Computed values

TiGeO4 (I41/a)
functional: DFT-r2SCAN
crystallographic density Dx: 5.39 g/cm^3
energy relative to competing phases: 115 meV/atom
crystal binding energy relative to isolated atoms: 5.78 eV per atom